Formula & Symmetry & System & Functional & Remark & Result & experiment \\
\hline
ScMn2Al5 & I4/mmm & - & PBEsol & - & average surface energy γ_avg of the Wulff particle 1.81 J m⁻²; flatness of the equilibrium crystal habit 1.1; degree of elongation of the equilibrium particle shape 1; E_f of a 5 nm nanoparticle -0.114 eV/atom & - \\
BiMoO4 & P-1 & - & HSE06 & - & theoretical minimum direct band gap 2.35 eV & - \\
YAg16Ga7B8S32 & I-4 & - & r²SCANh & - & theoretical Eg^SOC 2.71 eV; density ρ 4.65 g/cm3; decomposition energy ΔEd (compound minus competing phases) 43 meV/atom & - \\
ordered Hf0.5Ti0.5C (10-14) surface & R-3m & - & r2SCAN & on (10−14), N next to Hf, H to C and Hf & NH3 dissociation barrier relative to the adsorbed molecule at the r2SCAN level 0.88 eV; r2SCAN transition-state energy for NH3 dissociation -0.028 eV & - \\
Pt3Ag2 & R-3m & oxygen at an interstitial site & r2SCAN & - & Eb of one added O atom -0.85 eV; volume change on inserting one O atom 15.2 Å3; change in total magnetic moment of the cell on adding one O atom 0.00 μB & - \\
Y5BiTe5 & Cm & - & r²SCAN+rVV10 & - & ΔHf -1.57 eV/atom & - \\
BaSr2RhO5 & Immm & - & r2SCAN & - & density ρ 6.06 g/cm3; decomposition energy ΔEd (compound minus competing phases) -1 meV/atom; cohesion energy 5.19 eV/atom & - \\
tetragonal HgO & - & - & HSE06 & - & theoretical bandgap 0.00 eV & HgO (montroydite, Pnma): band gap 1.9 eV \\